Simulation summary

bilayer of α-In2Se3 (fourfold side down) on α-In2Se3 (fourfold side up) midway between AcBbA BcCaB and AcBbA CaAbC stacking, in-plane lattice strained -1% along both axes, site letters run upward, cations lowercase and anions uppercase
functional: LDA
remark: not checked against measurements; a layer's own planes slip at some shifts, so it may keep its form only by symmetry
ΔE_stack vs. AcBbA BcCaB: 19.85 meV per unit cell
interlayer separation measured between the facing planes of atoms: 3.061 Å